Calculated properties

m-ZrO2, Hf-for-Zr substitution paired with a N-for-O substitution, charge 0, spin 1/2, on the O site with 3 Zr at a mean 2.09 Å, about C1 symmetry, nucleus: Zr with 6 O at 2.07 to 2.28 Å and 1 N at 2.12 Å, 2.12 Å from the atom with the most spin
functional: PBEsol on HSE06 geometries
remark: this charge is never the stable one
quadrupolar coupling constant of ⁹¹Zr: -21.9 MHz
Voronoi atomic spin population ρ: 0.006 electrons

ZrSiO4 [I41/amd], N on O's site, charge +3, spin 1, about C1 symmetry, nucleus: Zr with 8 O at 2.02 to 2.71 Å, 3.68 Å from the atom with the most spin
functional: HSE06
remark: this charge is never the stable one; a lower, rearranged state exists
quadrupolar coupling constant of ⁹¹Zr: -50.8 MHz
EFG asymmetry parameter η: 0.25
Voronoi atomic spin population ρ: 0.006 electrons
l = 1 component of the spin population in the atom's PAW sphere: 0.001 electrons
atomic d spin population ρd (PAW sphere): 0.003 electrons